Simulation summary

r²SCAN+rVV10 gives the reaction Si-O + HCl → Si-Cl + H-O of one molecule with one Si-O bond in organosilicate glass (SiCOH) with CH3/Si = 1 (Si₂₂C₂₂O₃₃H₆₆ model) (one site selected for low final-state energy, d(Si–O) = 1.65 Å, ∠Si–O–Si = 128°, attacked Si with 3 O and 1 C neighbors, leaving O with 2 Si) (remark: this method missed its lab check on reaction energies; the glass is a bond-switching model) a Δ_rG at 25 °C and gas partial pressures of 1 bar each of 0.23 eV, a Δ_rG at 400 °C and gas partial pressures of 1 bar each of 0.78 eV and a Δ_rG at 900 °C and gas partial pressures of 1 bar each of 1.46 eV. r²SCAN+rVV10 gives the reaction Si-C + H2O → Si-OH + H-C of one molecule with one Si-C bond in non-crystalline silicon oxycarbide containing 9 atom % C but no H (simulation cell Si₄₂C₁₀O₆₄) (cleavage of one 1.94 Å bond chosen for a low-lying transition state, between an attacked Si bonded to 3 O and 1 C and a leaving C bonded to 4 Si at 106°, 110° and 114° to the cleaved bond) (remark: this method missed its lab check on reaction energies; the glass is a bond-switching model) a Δ_rG at 25 °C and gas partial pressures of 1 bar each of -0.82 eV, a Δ_rG at 400 °C and gas partial pressures of 1 bar each of -0.19 eV and a Δ_rG at 900 °C and gas partial pressures of 1 bar each of 0.61 eV.